Computed values

sapphire (Al2O3), vanadium-on-Al substitution, charge +1, spin 1/2, about C1 symmetry, nucleus: O with 1 V at 1.80 Å and 3 Al at 1.91 to 2.07 Å, 1.8 Å from the atom with the most spin by PBEsol on HSE06 geometries → isotropic hyperfine interaction with the oxygen-17 nucleus 3.75 MHz, ¹⁷O dipolar hyperfine coupling T (A∥ = a_iso + 2T) 1.27 MHz, ¹⁷O C_Q 1.65 MHz, spin density integrated over the atom's Voronoi cell -0.021 electrons
monoclinic ZrO2 in P2_1/c, nearest-neighbor Nb(Zr)–F(i) pair, charge -1, spin 1/2, about C1 symmetry, nucleus: O with 1 Nb at 1.99 Å and 2 Zr at 2.07 to 2.08 Å, 1.99 Å from the atom with the most spin by DFT-HSE06 → isotropic hyperfine interaction with the oxygen-17 nucleus 3.94 MHz, ¹⁷O dipolar hyperfine coupling T (A∥ = a_iso + 2T) -3.89 MHz, ¹⁷O C_Q 2.16 MHz, EFG asymmetry parameter η 0.78, spin density integrated over the atom's Voronoi cell 0.033 electrons, integrated p spin density inside the atomic PAW sphere 0.004 electrons
ferroelectric orthorhombic HfO2, nearest-neighbor F(O)–Sr(Hf) pair, charge 0, spin 1/2, on the O site with 3 Hf at a mean 2.10 Å, about C1 symmetry, nucleus: O with 1 O at 2.07 Å and 4 Hf at 2.17 to 2.33 Å, 2.07 Å from the atom with the most spin by PBEsol on HSE06 geometries (remark: this charge is never the stable one; the electron may be partly the host's own) → isotropic hyperfine interaction with the oxygen-17 nucleus -54.0 MHz, ¹⁷O dipolar hyperfine coupling T (A∥ = a_iso + 2T) -54.8 MHz, ¹⁷O C_Q -5.01 MHz, spin density integrated over the atom's Voronoi cell 0.344 electrons
HfZrO4 in Pc, Ga on Hf's site next to a vacancy of O, polar orthorhombic phase, Hf and Zr in alternate (001) planes, charge +2, spin 1/2, on the O site with 2 Hf and 1 Zr at a mean 2.11 Å, about C1 symmetry, nucleus: O with 2 Hf at 2.01 to 2.21 Å and 1 Zr at 2.15 Å, 2.7 Å from the atom with the most spin by DFT-HSE06 → isotropic hyperfine interaction with the oxygen-17 nucleus -5.97 MHz, ¹⁷O dipolar hyperfine coupling T (A∥ = a_iso + 2T) -6.68 MHz, ¹⁷O C_Q 1.78 MHz, EFG asymmetry parameter η 0.54, spin density integrated over the atom's Voronoi cell 0.036 electrons, s contribution to the site's PAW-sphere spin magnetisation 0.001 electrons